| crystal | system | theory | remark | dissociation energy at 0 K [eV] |
|---|---|---|---|---|
| the gas-phase dissociation GeH2MeCl → GeHMeCl + H | - | r²SCAN-D4//ωB97X-D3(BJ) | not checked against measurements | 3.39 |
| reaction RuO₂(g) → RuO(g) + O(g) | - | r²SCAN-D4//ωB97X-D3(BJ) | not checked against measurements | 5.16 |
| gas-phase dissociation ZnCl(OtBu) → Zn(OtBu) + Cl | - | r²SCAN-D4//ωB97X-D3(BJ) | not checked against measurements | 4.45 |
| reaction IrH₂Cl₂(g) → IrH₂Cl(g) + Cl(g) | - | ωB97M-V//ωB97X-D3(BJ) | not checked against measurements | 3.38 |
| gas-phase dissociation SiH3(SMe) → SiH2(SMe) + H | - | CCSD(T)//ωB97X-D3(BJ) | not checked against measurements | 3.80 |
| gas-phase dissociation Mo(Me-amd)2 → Mo(Me-amd) + Me-amd | Me-amd: N,N'-dimethylacetamidinato | PBE0-D3(BJ)//ωB97X-D3(BJ) | not checked against measurements | 4.73 |
| the gas-phase dissociation CoS2 → CoS + S | - | ωB97M-V//ωB97X-D3(BJ) | not checked against measurements; a ground state's spin is unsure | 2.56 |
| reaction ZrCl₃(g) → ZrCl₂(g) + Cl(g) | - | PBE0-D3(BJ)//ωB97X-D3(BJ) | not checked against measurements | 5.21 |
| gas-phase dissociation SiCl(NHMe) → Si(NHMe) + Cl | - | PBE0-D3(BJ)//ωB97X-D3(BJ) | not checked against measurements | 4.46 |
| gas-phase dissociation GeMeBr2 → GeBr2 + CH3 | - | CCSD(T)//ωB97X-D3(BJ) | not checked against measurements | 1.30 |
| reaction RuCl(NH₂)(g) → RuCl(g) + NH₂(g) | - | CCSD(T)//ωB97X-D3(BJ) | not checked against measurements | 3.19 |
| gas-phase dissociation MoCl2(NCMe) → MoCl(NCMe) + Cl | NCMe: acetonitrile | CCSD(T)//ωB97X-D3(BJ) | not checked against measurements; some of this molecule's thresholds have a large triples correction; a ground state's spin is unsure | 4.22 |
| reaction WHF₂(g) → WHF(g) + F(g) | - | CCSD(T)//ωB97X-D3(BJ) | not checked against measurements; a ground state's spin is unsure | 5.85 |
| reaction AsCl₂(NCO)(g) → AsCl(NCO)(g) + Cl(g) | - | ωB97M-V//ωB97X-D3(BJ) | not checked against measurements | 3.18 |
| the gas-phase dissociation In(NH3) → In + NH3 | - | PBE0-D3(BJ)//ωB97X-D3(BJ) | not checked against measurements | 0.30 |
| reaction TeHI(g) → TeH(g) + I(g) | - | ωB97M-V//ωB97X-D3(BJ) | not checked against measurements | 1.45 |
| reaction FeCl(CO)(g) → Fe(CO)(g) + Cl(g) | - | ωB97M-V//ωB97X-D3(BJ) | not checked against measurements; a ground state's spin is unsure | 4.98 |
| reaction SiO(OH)(g) → SiO(g) + OH(g) | - | ωB97M-V//ωB97X-D3(BJ) | not checked against measurements | 2.48 |
| the gas-phase dissociation TiCpF2 → TiCpF + F | - | ωB97M-V//ωB97X-D3(BJ) | not checked against measurements | 6.11 |
| AsBr → As + Br (gas phase) | - | PBE0-D3(BJ)//ωB97X-D3(BJ) | not checked against measurements | 2.74 |
| reaction LaCl₃(NH₃)(g) → LaCl₃(g) + NH₃(g) | - | PBE0-D3(BJ)//ωB97X-D3(BJ) | not checked against measurements | 1.22 |
| reaction NbOCl₂(g) → NbCl₂(g) + O(g) | - | CCSD(T)//ωB97X-D3(BJ) | not checked against measurements; some of this molecule's thresholds have a large triples correction | 7.45 |
| gas-phase dissociation nBu → nPr + CH2 | parent molecule: butyl radical | ωB97M-V//ωB97X-D3(BJ) | not checked against measurements | 4.20 |
| gas-phase dissociation MgH(NMe2) → Mg(NMe2) + H | - | PBE0-D3(BJ)//ωB97X-D3(BJ) | not checked against measurements | 2.77 |
| gas-phase dissociation Se(NHMe)2 → Se(NHMe) + NHMe | - | ωB97M-V//ωB97X-D3(BJ) | not checked against measurements | 2.08 |
| gas-phase dissociation Sb(OEt) → Sb + OEt | - | PBE0-D3(BJ)//ωB97X-D3(BJ) | not checked against measurements; a structure keeps a stray imaginary mode | 2.37 |
| gas-phase dissociation NEtMe2 → NMe2 + C2H5 | parent molecule: ethyldimethylamine | PBE0-D3(BJ)//ωB97X-D3(BJ) | not checked against measurements | 3.10 |
| gas-phase dissociation IrCp(NH3) → Ir(NH3) + Cp | - | r²SCAN-D4//ωB97X-D3(BJ) | not checked against measurements | 3.62 |
| gas-phase dissociation ZnMe2(NCMe) → ZnMe(NCMe) + CH3 | NCMe: acetonitrile | r²SCAN-D4//ωB97X-D3(BJ) | not checked against measurements | 2.76 |
| the gas-phase dissociation PH2(SH) → PH2 + SH | - | ωB97M-V//ωB97X-D3(BJ) | not checked against measurements | 2.84 |
| reaction Mo(C₂H₄)(CO)(g) → Mo(C₂H₄)(g) + CO(g) | - | CCSD(T)//ωB97X-D3(BJ) | not checked against measurements; a ground state's spin is unsure | 1.12 |
| gas-phase dissociation SH(OiPr) → SH + OiPr | - | PBE0-D3(BJ)//ωB97X-D3(BJ) | not checked against measurements | 2.49 |